With optB88-vdW//rev-vdW-DF2, we obtain for the reaction Ru(acac)2(CO)2* → Ru(acac)(CO)2* + acac* on Ru(10-15) (acac: acetylacetonate) (remark: the same calculation in rev-vdW-DF2 missed its lab check; DFT didn't follow the whole path) a transition-state energy relative to the adsorbed reactant of 0.03 eV and a TS energy vs. gas-phase reactant of -3.31 eV.